crystal  case  theory  remark  E$_{removal}$ (neutral H to infinite separation, unrelaxed) [eV]
hydrogen-terminated silicon (111) surface (one H per topmost atom) after uptake of 3.5 HCl per square nanometer  recoil ejection of H from the surface, H bonded to 1 surface Si atom and 0.20 Å lower than the highest atom, initial velocity along the outward normal, 1.15 nm² supercell, T = 0 K  PBEsol on r2SCAN geometries  the same calculation in r2SCAN missed its lab check on differences between elements' cohesive energies  3.86